Simulation summary

bare Rh(111), surface Rh atom (bonded to H and 9 Rh; level with the adsorbate-free surface's top heavy atom; one of 2 alike) beside reacted EtSH (split into C2H5S (on Rh) and H (on Rh)), coverage 1.01 per nm²
functional: r²SCAN+rVV10
remark: other products may be lower
Rh-H bond distance: 1.85 Å
Rh-Rh bond length (min): 2.62 Å
upper end of the Rh–Rh bond-length range: 2.74 Å